DFT results

Crystal & Symmetry & Method & Result \\
\hline
NaIn2UCl6 & R3 & r²SCAN+U & distance to the next valence band of its spin 0.01 eV; distance to the valence top of the other spin 1.99 eV \\
Cm2TeS2 & P-3m1 & r²SCAN+rVV10 & distance to the next valence band of its spin 0.20 eV \\
Cs2Y2NpS6 & C2/m & r²SCAN+rVV10 & distance to the next valence band of its spin 0.00 eV \\
CsRb2MnO4 & I-42m & r²SCAN+U & distance to the next valence band of its spin 0.00 eV \\
CsCo2ScCl8 & C2/m & r²SCAN+U+rVV10 & distance to the next valence band of its spin 0.00 eV \\
AgCrHfS4 & Cm & r2SCAN meta-GGA & distance to the next valence band of its spin 0.05 eV \\
vanadium dioxide(A) & P4/ncc & r²SCAN+U & distance to the next valence band of its spin 0.00 eV \\